Li2VBeH6 [P-1] by r²SCAN => volume 8.5 Å³ per atom
Be2BCN [R3m] by HSE06 => volume 6.8 Å³ per atom
SrIn4 [P21/c] by r²SCAN => volume 29.5 Å³ per atom
ZrRuTe [F-43m] by r²SCAN => volume 20.8 Å³ per atom